Simulation summary

HSE predicts that the point defect Rh<sub>Si</sub> in zinc-blende SiGe (atomically ordered alloy, global-minimum geometry for each charge state q) (remark: the same atoms are lower as another defect; the spin is unsure; not checked against measurements) has a (0/-) CTL above the VBM of 0.78 eV, a shift per unit pressure of the (0/-1) defect level measured from the valence band edge, E<sub>T</sub> − E<sub>V</sub> of -8 meV/GPa and a ∂(E<sub>CBM</sub> − ε(0/-1))/∂P of -10 meV/GPa.
optB88-vdW//rev-vdW-DF2 predicts that the formation of cyclo[CCHCHCHCHCH]* and H* from C<sub>6</sub>H<sub>6</sub>* on the (211) surface of Rh (remark: the same calculation in rev-vdW-DF2 missed its lab check) has an activation barrier relative to the adsorbed reactant of 1.05 eV and a transition-state energy relative to the gas-phase reactant of -1.36 eV.